DFT-r2SCAN gives TiW2Ni in No. 25 a volume of 15 Å³/atom.